Computed values

zincblende InP [No. 216], N–vacancy defect pair (N_P–V_In), -3 charge state, C_3v configuration by r2SCAN => mean distance from N to 3 In neighbours (for the defect's N, 64-site cell, one k-point) 2.114 Å, net spin moment 0 μB